Calculations on a Si atom occupying a Zr lattice site adjacent to a Cl atom occupying an O lattice site in monoclinic zirconia (P21/c) (charge 0, spin 1/2, on the O site with 3 Zr at a mean 2.09 Å, about C1 symmetry, nucleus: Zr with 7 O at 2.05 to 2.31 Å, 3.3 Å from the atom with the most spin) with HSE06 (remark: hardly checked against measurements for such a metal; this charge is never the stable one; much of the isotropic part may be the PAW potential's error; the isotropic part is numerically unsure by about 3 MHz; the orbital term is left out, and may be large; the isotropic part lacks core polarization) yield an isotropic component of the ⁹¹Zr hyperfine tensor of 8.93 MHz.